Simulation summary

* InN<sub>2</sub>Sc (space group Pmma): r2SCAN meta-GGA magnetization M 0.00 Bohr magnetons per atom
* CdInPSe (space group R3m): HSE06 hybrid DFT computed band gap E<sub>g</sub> 1.36 eV
* BiSbSnZn (space group R3m): r2SCAN+rVV10 volumetric mass density 6.58 g/cc, energy relative to the most stable decomposition products 84 meV per atom, cohesion energy 2.58 eV atom⁻¹, DOS(E<sub>F</sub>) 0.15 per eV per atom
* Al<sub>4</sub>C<sub>4</sub>Si (space group P6<sub>3</sub>mc): HSE06 with spin-orbit coupling where it matters, at 300 K conduction-band DOS effective mass from HSE06 0.75 m₀
* IrOTi<sub>3</sub>(130) surface (space group Cmcm): r2SCAN meta-GGA r²SCAN ΔE<sub>ads</sub>(F) -2.688 eV
* Au<sub>7</sub>Ca<sub>13</sub> (space group R-3): r2SCAN meta-GGA computed band gap E<sub>g</sub> 0.00 eV
* Ag<sub>5</sub>Na(30-31) surface (space group P6/mmm): r2SCAN meta-GGA workfunction 3.75 eV
* CdHgSSe (space group Cc): r2SCAN+rVV10 bulk modulus B<sub>0</sub> 58 GPa